First-principles data

When MgY2F8 (C2/m) is calculated with r2SCAN+D3(BJ), the ΔEf is -4.30 eV per atom.
We ran DFT-PBEsol on CdZn5SSe5 (Pm) and found that its volume per atom is 22.7 Å³ per atom.
When LaSc2Cu (P4mm) is calculated with DFT-PBEsol, the ΔEf is -0.02 eV per atom.
When 4H-Ge (P63/mmc) (+1.2% biaxial strain in the (11-20) plane) is calculated with GFN1-xTB (tight binding), the lowest zone-center optical phonon frequency (negative if imaginary) is 41.98 cm-1.
We ran DFT (LDA) on Sc2ZrN3 (Immm) and found that its volume per atom is 11.1 Å³ per atom.
When FrCsBaSrF6 (F-43m) is calculated with DFT-r2SCAN, the maximum zone-centre vibrational frequency of the computational cell is 434.4 cm-1.
We ran DFT-PBEsol on distrontium stannate (Sr2SnO4) (Pbam) and found that its volume per atom is 14.6 Å³ per atom.
We ran Stillinger-Weber (force field) on Hg4SSe2Te (Pmm2) and found that its volume per atom is 28.6 Å³ per atom.